Calculated properties

Calculations on Be$_{2}$BaP$_{2}$ in I4/mmm with HSE06 hybrid DFT yield a calculated band gap of 0.9 eV. Calculations on AlInAsBi in Pmm2 with PET-MAD-S 1.6 (machine-learned potential) yield a lowest optical phonon at the zone centre (negative if imaginary) of 50.53 cm⁻¹. With GGA-PBEsol, we obtain for V$_{2}$TiTa$_{3}$C$_{6}$ in P3m1 a lowest optical phonon at the zone centre (negative if imaginary) of 90.56 cm⁻¹. With r2SCAN meta-GGA, we obtain for ZnCdSSe in Cm (at 1 GPa) a lattice constant a of 15.05 Å, a lattice constant b of 4.025 Å, a lattice constant c of 7.052 Å, a density of 5.075 g/cm³, a mean distance to the nearest neighbour of 2.411 Å and a shortest distance from Se to its first shell of neighbours of 2.447 Å. With WC, we obtain for Fe$_{3}$YLa$_{2}$Si$_{6}$ in C2/m a density of states within about 0.4 eV of the Fermi level of 0.745 states/eV per atom. With PET-OMAD-S+D3(BJ) (machine-learned potential), we obtain for AlB2N2P in I-4m2 (-3% uniaxial strain along [110]) a mean lattice thermal conductivity at 300 K of 76.22 W/(m K), a lattice thermal conductivity across the c axis at 300 K of 82.34 W/(m K), a lattice thermal conductivity along the c axis at 300 K of 63.98 W/(m K) and a mean lattice thermal conductivity at 300 K with a single isotope of each element of 78.33 W/(m K). With PET-OMat-S (machine-learned potential), we obtain for Sn$_{3}$P$_{4}$ in P-43m (remark: without LO-TO splitting) a highest zone-center phonon of 308 cm⁻¹. With GGA-PBEsol, we obtain for Ga$_{2}$ZnPd$_{4}$Sc in P4/mmm an elastic constant C33 of 170.4 GPa, an elastic constant C44 of 67.77 GPa, a Poisson's ratio (Hill average) of 0.390, a longitudinal speed of sound in a polycrystal of 4.639 km/s, a transverse speed of sound in a polycrystal of 1.967 km/s and an elastic Debye temperature of 269.7 K. Calculations on Ag$_{2}$PbSe$_{2}$ in I4/mmm with HSE06 hybrid DFT yield a calculated smallest direct gap of 0.769 eV and a median energy of the optical transitions of 3.387 eV. Calculations on AlCa$_{3}$O in Pm-3m (uniaxial [110] strain of -0.5%) with HSE03 yield a density of states within about 0.2 eV of the Fermi level of 0.544 states/eV per atom. Calculations on InRbCsBr$_{5}$ in Pmmm with GGA-PBEsol yield an electron effective mass of 0.45 electron masses. Calculations on PdAu2In in P4/mmm with r2SCAN meta-GGA yield a volume of 17 Å³ per atom.